clean 4H-SiC(11-20) surface, B atom (in BCl2; bonded to 2 Cl, and to C of the surface) of reacted BCl3 (split into BCl2 (on C and Si) and Cl (on Si)), coverage = 0.93/nm2
functional: r2SCAN ΔSCF on r2SCAN+rVV10 geometries
remark: not checked against measurements; other products may be lower
B 1s binding-energy shift excluding final-state relaxation, relative to B coordinated to 3 Cl in gaseous BCl3: 0.02 eV